DFT results

## MnLi3Br6 in P2_1/c
r2SCAN+U+rVV10 results
formation energy: -1.3 eV per atom

## C7H11MnN5O7 in P-1
r2SCAN+rVV10 results
formation energy: -0.7 eV per atom